First-principles data

formula, symmetry, case, method, min. optical phonon freq. at Γ (imag. as negative) [cm⁻¹]
ScSbSe2Te, -, freestanding sheet, WC, 55.52
zirconium titanium silicide (ZrTi3Si4), No. 9, -, PET-MAD-S 1.6 (machine-learned potential), 154.1